Computed values

- KAuS₃ in C2/c, #15, neutral S vacancy (V_S) (4-fold site), 30-atom cell, μi = μi(pure element): MS1 (remark: doubtful: it includes the strain energy of another functional's geometry) formation energy 0.31 eV
- MgGa in P-6m2: PBEsol density of states within about 0.4 eV of the Fermi level 0.357 states/eV per atom
- RbKSn₂Bi₂ in P3m1, #156: PBEsol calculated gap between filled and empty levels 0.116 eV
- MnRuIrGe in F4̄3m, #216: PET-OMat-S (machine-learned potential) longitudinal speed of sound in a polycrystal 5.226 km/s, transverse speed of sound in a polycrystal 2.721 km/s, elastic Debye temperature 376.9 K
- Mo₂Co₃Si₄ in Imm2, #44: BEEF-vdW (remark: doubtful: it includes the strain energy of another functional's geometry) formation energy -0.27 eV/atom
- Ag2CdSiS3Te in Cm, (010) surface, 3.9 Å film: r2SCAN ionization potential 5.66 eV
- BaSrPdAl in R3m, #160: EV93 density of states within about 0.4 eV of the Fermi level 0.910 states/eV per atom
- cubic ReO₃, O-site H (H_O), sublattice concentration 1/24: HSEsol density of states within about 0.4 eV of the Fermi level 0.193 states/eV per atom
- Co3GaC in Pm-3m, Ge substituting for Ga, 1 in 7: PBEsol substitution energy 0.58 eV
- Ti₄IrCu in P4/mmm, #123, (110) face, 6.4 Å thin film: PBEsol density of states within about 0.2 eV of the Fermi level 1.438 states/eV per atom
- Sr₂PdNiAs₄ in Pm, #6, Pd-site Pt (Pt_Pd), sublattice concentration 1/4: r²SCAN+SOC density of states within about 0.4 eV of the Fermi level 0.383 states/eV per atom
- fluorite-type CoSi₂: PBEsol calculated band gap 0.00 eV
- ZrS₂Br₂, neutral Zr vacancy (V_Zr) in a sheet, 30-atom cell, μi = μi(pure element): PBEsol formation energy 7.52 eV
- Mo₉NiSi₆ in C2, #5, neutral Mo vacancy (V_Mo) (15-fold site), 32-atom supercell: r2SCAN density of states within about 0.4 eV of the Fermi level 0.597 states/eV per atom
- CoCuSn₂ in P6̄m2, #187, (112̄0) face, 4.0 Å thin film: PBEsol+DMFT largest lasting moment of a d shell in the paramagnet 0.392 μB, largest instantaneous moment of a d shell 1.432 μB, mass enhancement of the quasiparticles 1.512
- BaAu₂AlSn in P4/nmm, #129, neutral Sn on the Au site (Sn_Au) (9-fold site), 30-atom cell, μi = μi(pure element): r2SCAN (remark: doubtful: a label or description may not fit the structure that was computed) formation energy 0.84 eV